Calculations on K4IBr3 (Pm-3m) with DFT-PBE yield an alloy formation enthalpy from the Fm-3m parent compounds KI and KBr of 13.21 meV/atom.